## OH-terminated α-cristobalite SiO₂(101) with 4.9 single Si-OH groups per nm², band of the rock of CH3 bonded to Si (mixed with the antisymmetric Si-C stretch of CH3 bonded to Si; the 2nd highest in wavenumber of 3 such; 2 modes per cell) at the reacting site before the step O-SiMe3* + MgCp2 → O-Mg(C5H5)* + Si(C5H5)Me3 (earlier: SiMe3(NMe2) binds at O-H and loses NMe2 as HNMe2), simulation cell of 1.6 nm²
PBEsol results
remark: not checked against measurements
infrared intensity per cell for polarization perpendicular to the surface: 0.0 km/mol

## otherwise H-covered Si(110), band of the Si-H stretch of SiH bonded to three Si (the lower in wavenumber of 2 such; one mode per cell) at the reacting site after the step SiH3CH3(g) → SiH3* + CH3* (at two bonded surface atoms (bare Si and bare Si)), 1.3 nm² cell
PBEsol results
remark: not checked against measurements; the product may have lower forms
infrared intensity per cell for polarization perpendicular to the surface: 5.8 km/mol